Calculated properties

Ti₆Nb₂VZn₃ in No. 65, +1.2% biaxial strain in the (001) plane by PBEsol -> average volume per atom 16 Å3/atom
TiMoN₂ in No. 59 by OFR2 -> density of states within about 0.2 eV of the Fermi energy 0.196 states/eV per atom
NaInTe₂ in No. 115 by PBEsol (remark: doubtful) -> reciprocal of the direction-averaged inverse hole effective mass 0.985 m0
Rb₂Cd₂SSe₂ in No. 12 by mBEEF -> enthalpy of formation -1.0 eV/atom